DFT results

PET-OMat-S (machine-learned potential) run on LaPdSi in I4_1md, +0.75% uniaxial strain along [110] finished: V/N = 23 Å3/atom